Simulation summary

α-CTa2, +1.6% (11-20) biaxial strain, out-of-plane dimension fixed / r²SCAN (remark: doubtful) / average band velocity magnitude at EF: 4.359 10⁵ m/s / strain energy Es: 13.97 meV/atom
Al2As6Ga2In3Sb (space group Cm) / HSEsol / harmonic average of the effective mass of holes over crystal directions: 0.171 m₀ / alloy formation enthalpy from the Cm parent compounds In3Ga4SbAs6 and In3Al4SbAs6: -1.551 meV/atom
Mg3O4Zn (space group P3m1) / HSE / computed band gap: 3.85 eV
CdSe2Sn (space group P4/mmm) / r²SCAN / longitudinal acoustic velocity (polycrystalline average): 3.909 km s⁻¹ / S-wave velocity of the polycrystalline material: 2.118 km s⁻¹ / Debye temperature derived from elastic moduli: 240.6 K